{"formula": "TlAgHg2Cl8 (thallium silver mercury chloride)", "sg": "#2", "xc": "r²SCAN+rVV10", "mh at 2° to [001] [mₑ]": 1.0, "hole effective mass at 6° from [1−10] [mₑ]": 6.7, "hole effective mass at 12° from [110] [mₑ]": 22}